First-principles data

According to AM05, a Sn atom occupying a Ga lattice site (Sn_Ga) in cubic RuCoGaGe (F-43m, cubic) (1/8 substitution) has a density of states within about 0.4 eV of the Fermi energy of 0.544 states/eV per atom.
At the PET-OMAD-S (machine-learned potential) level, hexagonal Sc3Sn3Si2 (P-62m, hexagonal) shows a bulk elastic modulus of 72 GPa.